DFT results

HSE06 gives tetragonal Ca4Zn2N2BiSb (#123) (P4/mmm-type order, 0% pairs of dissimilar atoms) a computed band gap of 0.00 eV.
GGA-PBEsol gives orthorhombic CdHgZn2Te4 (#38) (Cm-type order, 46% pairs of dissimilar atoms) a volume of 31.0 Å³ per atom.
mBEEF predicts that scheelite-type BaWO4 (I41/a) (+4.5% shear strain between [001] and [110]) (remark: doubtful) has a hole mass (harmonic mean over directions) of 3.401 m_e.
PET-OMat-S (machine-learned potential) predicts that tetragonal LaLuBi2 (#123) has a formation energy of -0.82 eV per atom.
r2SCAN+D3(BJ) gives trigonal CuZnInO3 (#156) a density of states within about 0.2 eV of the Fermi level of 0.814 states/eV per atom.
HSE06 predicts that cubic Ba2IrO6 (#225) has a density of states within about 0.2 eV of the Fermi level of 0.534 states/eV per atom.
GGA-PBEsol gives orthorhombic WMoIr2Co4 (#38) a volume of 12.3 Å³ per atom.
vdW-DF-cx gives ScPb2TaO6 (P4/mmm) (at 16 GPa) (remark: doubtful) a hole mass (harmonic mean over directions) of 0.436 m_e.